First-principles data

F on O's site in amorphous In-Zn oxide (In:Zn = 2:1) by r2SCAN (remark: a learned potential made the glass; not checked against measurements; the sites that gave a value needn't be typical; some of the neutral vacancies are shallow in r2SCAN, and may ionise in a larger cell) → standard deviation over sites of the Fermi level, counted upwards from the conduction band minimum, at which the ion takes two electrons and parts into a neutral O vacancy and a distant ion (charge +1) 0.25 eV
F_O in amorphous In-Ga oxide (In:Ga = 3:1) by DD-PBE0 (remark: a learned potential made the glass; not checked against measurements; the sites that gave a value needn't be typical; some of the neutral vacancies are shallow in r2SCAN, and may ionise in a larger cell) → standard deviation over sites of the Fermi level, counted upwards from the conduction band minimum, at which the ion takes two electrons and parts into a neutral O vacancy and a distant ion (charge +1) 0.20 eV
F on O's site in amorphous In-Ga-Zn oxide (In:Ga:Zn = 1:3:2) by r2SCAN (remark: a learned potential made the glass; not checked against measurements) → standard deviation over sites of the Fermi level, counted upwards from the conduction band minimum, at which the ion takes two electrons and parts into a neutral O vacancy and a distant ion (charge +1) 0.20 eV
substitutional fluorine impurity (F_O) in low-density (5.24 g cm⁻³) amorphous InGaZnO4 by HSE06 (remark: a learned potential made the glass; not checked against measurements) → standard deviation over sites of the Fermi level, counted upwards from the conduction band minimum, at which the ion takes two electrons and parts into a neutral O vacancy and a distant ion (charge +1) 0.19 eV